HSE06 predicts that Bi₂AgF₈ (C2/m) (remark: doubtful: it includes the strain energy of another functional's geometry) has an energy of formation of -2.00 eV per atom.

MACE-MPA-0 (machine-learned potential) predicts that Y₂MgS₃ (I4/mmm) has an energy of formation of -1.76 eV per atom.

HSE06 gives a Cd dopant on a Zn site in Zn₄CsP₃ (P4/mmm) (sublattice concentration 1/16) a calculated widest gap near the Fermi level of 0.904 eV and a calculated gap between filled and empty levels of 0.904 eV.

HISS predicts that the (100) surface of B11 AuTi (thickness t = 5.0 Å) has a work function of 3.73 eV.